{"compound": "(102) La2PdPtZn4 surface", "space_group": "Amm2", "system": "top layer a half-occupied layer of La, then Zn and PdZn", "method": "r²SCAN", "electron work function [eV]": 3.46}
{"compound": "Heusler Pd2MnAl", "space_group": "Fm-3m", "system": "(100) surface, ending in half a plane of MnAl over 2 Pd", "method": "r²SCAN", "electron work function [eV]": 3.77}
{"compound": "Mn2VGe", "space_group": "Fm-3m", "system": "(111) surface, ending in half a plane of Mn over Ge", "method": "r²SCAN", "electron work function [eV]": 3.87}
{"compound": "(0001) C3Si2Ti5 surface", "space_group": "R-3m", "system": "top layer Ti, then C", "method": "r²SCAN", "electron work function [eV]": 4.69}
{"compound": "Heusler Pd2ZrAl", "space_group": "Fm-3m", "system": "(111) surface, ending in Zr over Pd", "method": "r²SCAN", "electron work function [eV]": 2.74}
{"compound": "(001) B2Ta3 surface", "space_group": "P4/mbm", "system": "top layer 2 Ta, then TaB2", "method": "r²SCAN", "electron work function [eV]": 4.51}
{"compound": "Sc9Al3N2", "space_group": "P-3m1", "system": "(0001) surface, ending in Sc3Al over N, Sc3Al and N", "method": "r²SCAN", "electron work function [eV]": 3.84}
{"compound": "(0001) C3Fe7 surface", "space_group": "P63mc", "system": "top layer 3 C, then 3 Fe", "method": "r²SCAN", "electron work function [eV]": 4.84}
{"compound": "(0001) In3Rh2Ti3 surface", "space_group": "P-62m", "system": "top layer 3 Ti, then Rh2In3", "method": "r²SCAN", "electron work function [eV]": 2.99}
{"compound": "(10-11) Fe6Ge6Nb surface", "space_group": "P6/mmm", "system": "top layer 2 Ge, then 3 Fe", "method": "r²SCAN", "electron work function [eV]": 4.59}
{"compound": "(101) BaCdSb2 surface", "space_group": "I4/mmm", "system": "top layer Sb, then Cd", "method": "r²SCAN+rVV10", "electron work function [eV]": 3.36}
{"compound": "(0001) C2Nb3Sn2V surface", "space_group": "P3m1", "system": "top layer V, then C", "method": "r²SCAN", "electron work function [eV]": 4.42}
{"compound": "(103) Cr2Si2Y surface", "space_group": "I4/mmm", "system": "top layer Cr, then Si", "method": "r²SCAN", "electron work function [eV]": 3.94}
{"compound": "(110) B4NdOs4 surface", "space_group": "P42/n", "system": "top layer Nd, then B, Os and B", "method": "r²SCAN", "electron work function [eV]": 2.29}
{"compound": "(100) Cu3Au-type Pt3V surface", "system": "top layer 2 Pt, then VPt", "method": "r²SCAN", "electron work function [eV]": 5.14}
{"compound": "NdRhSi3", "space_group": "I4mm", "system": "(100) surface, ending in NdRhSi3 over NdRhSi3", "method": "r²SCAN", "electron work function [eV]": 3.99}